First-principles data

| crystal | space group | theory | volume [Å³ per atom] |
|---|---|---|---|
| Ni1 Pd1 | R3̄m, No. 166 | MEAM (force field) | 13.2 |
| C2 Nb1 Y1 | R3̄m, No. 166 | DFT (PBEsol) | 12.9 |